DFT results

[r²SCAN+D3(BJ)-ATM] AgCuIn2S4 (space group P-4m2, #115), neutral indium antisite on the copper site (InCu), 32-atom cell, chemical potentials of the pure elements (remark: doubtful): formation energy E_f = 1.94 eV
[DFT (LDA)] GeP (space group C2/m, #12), 2D slab, layer count 2: CBM depth below vacuum = 4.49 eV
[DFT (PBE)] NbO8V2W (space group Imm2, #44): net magnetic moment μ = 0.37 μB per atom
[PBE0@PBE] AlN(110) slab (space group Fm-3m, #225), film 17.2 angstroms in thickness: ionisation energy = 5.87 eV; vs expt.: AlN (P63mc): ionisation energy = 9.5 eV (air-exposed epitaxial film, unchanged after sputter and anneal, synchrotron ARUPS)
[DFT (PBEsol)] GePt4Si (space group C2/m, #12), neutral platinum antisite on the germanium site (PtGe), 24-atom simulation cell: electronic DOS in a window of about ±0.4 eV centered on the Fermi energy = 0.390 states/eV per atom
[PBE+D3(BJ)] SSb2SeTe (space group P21/m, #11): mean interlayer spacing ⟨d⟩ = 9.704 angstrom
[DFT (PBEsol)] HfNi, (010) film, about 15 Å thick, with Zr for the outermost Hf: avg. NN distance rNN = 2.602 angstrom, thickness between the outermost atoms = 12.42 angstrom, nearest-neighbour separation between a substitutional atom and the host film = 2.621 angstrom
[DFT (LDA)] body-centered cubic Nb (remark: doubtful): electronic DOS in a window of about ±0.4 eV centered on the Fermi energy = 1.393 states/eV per atom
[PET-OMAD-S (machine-learned potential)] Al2GaN4Sc(110) slab (space group P4mm, #99), film 8.6 angstroms in thickness: specific surface energy = 1.06 J/m^2
[DFT (PBE)] α-Bi(10-11) slab, film 7.5 angstroms in thickness: specific surface energy = 0.24 J/m^2; vs expt.: Bi (phase not stated): mean surface energy = 0.501 J/m² (509 to 518 K)
[PET-OMat-S+D3(BJ) (machine-learned potential)] AgHgAsS3 (space group Cc), neutral Hg vacancy, 36-atom cell, from the pure elements: formation energy E_f = 1.50 eV
[DFT (PBE)] GaInS3(010) slab (space group Cc, #9), film 13.3 angstroms in thickness: CBM depth below vacuum = 4.37 eV
[DFT (PBEsol)] AlGa4P8Sc3 (space group Fmm2, #42): average electron effective mass = 0.73 m_e
[DFT (PBE)] rutile O2Sn (space group P42/mnm, #136), neutral oxygen interstitial (O_i), 24-atom simulation cell: calculated largest gap near EF = 0.752 eV, calculated occupied-unoccupied gap = 0.752 eV; vs expt.: undoped O2Sn (P42/mnm): band gap = 3.47 eV (298 K)
[optB86b-vdW] CoGeNiSi(010) slab (space group Pmn21, #31), film 15.8 angstroms in thickness (remark: doubtful: it includes the strain energy of another functional's geometry): specific surface energy = 2.34 J/m^2
[DFT (PBE)] PdAl (space group P213), (001) surface, 9.8 Å film: electronic DOS in a window of about ±0.2 eV centered on the Fermi energy = 0.326 states/eV per atom
[TPSS] HfOS3Zr (space group Amm2, #38): electronic DOS in a window of about ±0.4 eV centered on the Fermi energy = 0.058 states/eV per atom
[DFT (r2SCAN)] As3B12Bi2P6Sb (space group Pm, #6) (remark: doubtful): directional harmonic mean hole mass ⟨1/mh*⟩⁻¹ = 0.259 m_e
[DFT (PBE)] Mo3S5Se3W (space group Cm, #8), chromium substituting for molybdenum (CrMo) (site 1 of 3), 1-in-6 replacement (remark: doubtful): calculated largest gap near EF = 0.648 eV, calculated occupied-unoccupied gap = 0.648 eV
[DFT (PBE)] B2 ScCu (space group Pm-3m), (110) surface, 13.8 Å film: electronic DOS in a window of about ±0.2 eV centered on the Fermi energy = 0.890 states/eV per atom
[DFT (PBE)] Sc5InN6 (space group C2/m): static k value = 49.3
[DFT (r2SCAN)] TiNb2MoSi8 (space group C222): electronic DOS in a window of about ±0.4 eV centered on the Fermi energy = 0.340 states/eV per atom
[PBE+D3(BJ)] TiSnTe4 (space group P3m1), Sb substituting for Ti, 1 in 4: cell length a = 4.023 angstrom, lattice parameter c = 12.53 angstrom, mean dopant-site bond length (CN = 6) = 2.970 angstrom, ΔV_atom/V_atom = 2.690 %
[WC] HfTi6N7 (space group I4/mmm): electronic DOS in a window of about ±0.4 eV centered on the Fermi energy = 0.414 states/eV per atom